Simulation summary

r2SCAN with semicore states gives an O atom (bonded to 2 In and 1 Ga at 1.82 to 2.14 Å) in amorphous InGaZnO4 of low density (5.24 g/cm³) (defect-free, quenched sample 4) (remark: such values missed their lab check; a learned potential made the glass) an oxygen-17 quadrupolar coupling C_Q of 4.92 MHz. LAK on r2SCAN geometries gives an O atom (neighbours Zn at 1.84 Å (which has 3 O), Zn at 1.96 Å (4 O), Zn at 1.99 Å (3 O), Zn at 2.03 Å (4 O); 1.88 Å from the defect) at an O vacancy (charge 0; the missing O was bonded to 1 In and 4 Zn; nearest metals Zn at 1.7 Å, Zn at 1.7 Å, In at 2.3 Å, Zn at 2.3 Å and Zn at 2.4 Å) in indium zinc oxide (amorphous, 1 In per 5 Zn) (remark: such values missed their lab check; a learned potential made the glass; it may ionize in a larger cell) an oxygen-17 quadrupolar coupling C_Q of -2.71 MHz and a quadrupolar asymmetry parameter η_Q of 0.35.